Computed values

| formula | system | method | remark | log10 of the rate constant of the reaction from the adsorbed state in s⁻¹ (250 °C) |
|---|---|---|---|---|
| amorphous HfO2 with 6.7 OH per nm² | reaction O-H* + HfCp(OMe)3 → O-Hf(OMe)3* + CpH (HfCp(OMe)3 = (cyclopentadienyl)trimethoxohafnium) at a full inhibitor layer of butanethiol (bound by BuSH + OH* → C4H9S* + H2O; 3.3 per nm²), less one molecule per cell,, 1.19 nm² cell, gas at 10 Pa | transition-state theory on ωB97M-V//r2SCAN+rVV10 | not checked against measurements; one patch of a glass that a learned potential made; with estimated vibrations | -4.7 |